DFT results

When orthorhombic Ba$_3$Zn$_4$ in Immm is calculated with r2SCAN, the elastic shear modulus is 6 GPa and the Young's modulus E is 16 GPa.